At the r2SCAN+D3(BJ) level, an isolated sheet of BiTeCl (space group P6_3mc) (2 layers) shows a mean nearest-neighbour (NN) spacing of 2.968 Å, a vertical height h between the lowest and highest atoms of 9.735 Å and an avg. interlayer spacing of 6.371 Å.
According to hybrid DFT (HSE06), an isolated sheet of Mo2SeSTe2 (remark: doubtful) has an electron affinity (EA) of 4.29 eV.
At the DFT-LDA level, an isolated sheet of Ge4S2SeTe (space group Pm) (1 layer) shows a calculated direct band gap of 1.112 eV.
According to DFT (r2SCAN), the O'3-NaNiO2(100) surface (space group C2/m) (7.5 Å film) has a mean nearest-neighbour (NN) spacing of 1.970 Å, a height difference between the highest and lowest nuclei in the film of 6.910 Å and a shortest interatomic distance of 1.842 Å.
According to DFT (PBE), an isolated sheet of ordered In0.5Al0.5Se (remark: doubtful) has an ionisation energy of 6.14 eV.
According to DFT (PBE), a neutral In vacancy in zinc-blende InSb (space group F-43m) (32-atom cell, In-rich) has a formation energy of 2.43 eV.
According to HSE06@PBE, an isolated sheet of InGaSeTe (space group R3m) (3 layers) has a calculated bandgap of 1.32 eV.
According to DFT (PBEsol), a neutral Sb antisite on the As site (site 1 of 2) in B3As2Sb (space group P3m1) (24-atom cell) has an average nearest-neighbor outward relaxation at the defect site of 0.107 Å and a displacement d_max of the most displaced host atom of 0.142 Å.
At the vdW-DF level, Ge-site As in Ti2Pt2GeSi (space group P-4m2) (1 in 4) (remark: doubtful: it includes the strain energy of another functional's geometry) shows an energy of substitution of 0.82 eV.
At the DFT (r2SCAN) level, F substituting for C (site 3 of 3) in Hf2Ti4C3N3 (space group P1) (1 in 6) shows an energy of substitution of -2.23 eV.
According to DFT (r2SCAN), WMoS2Se2 (space group Cm) (remark: doubtful) has an electron effective mass m* of 0.59 m₀.
According to PW91, a (110) film of InBi (about 10 Å thick, with N for the outermost Bi) has a calculated bandgap of 0.00 eV.
According to revPBE, a neutral As vacancy (site 4 of 5) in In4Al2As5Sb (space group Cm) (36-atom cell) (remark: doubtful) has a cell spin magnetic moment of 0.205 μ_B and a largest local magnetic moment (spin contribution) of 0.036 μ_B.
At the DFT (PBE) level, HfZr3O8 (space group I-42m) shows an orientationally averaged electronic relative permittivity ε_r,∞ of 5.371, a n_avg (long-wavelength limit, mean over directions) of 2.317 and a birefringence Δn (n_e − n_o) of -0.148.
According to rev-vdW-DF2, the Ti4CN3(010) surface (space group C2/m) (7.5 Å film) (remark: doubtful: it includes the strain energy of another functional's geometry) has a surface energy σ of 3.31 J/m^2.
According to DFT (PBE), a slab cut parallel to the (0001) plane of WSi2 (about 9 Å thick, with Ta for the outermost W) has a vacuum work function of 3.85 eV.